[GLLB-SC] Ge2SeTe, free-standing 2D crystal, biaxial strain ε_∥ = +3%: computed E_gap = 1.47 eV
[WC] α-molybdenum disilicide: computed E_gap = 0.00 eV
[LAK] Sr2RuSnO6 in P4/mmm: computed E_gap = 0.00 eV
[PBE+D3(BJ)] AlSn in P-6m2: computed E_gap = 0.00 eV